With PET-MAD-S 1.6 (machine-learned potential), we obtain for the Mg-Y-Cu compound MgYCu2 [Fm-3m, no. 225] a lowest zone-centre optic mode frequency (negative when imaginary) of 101.0 cm⁻¹.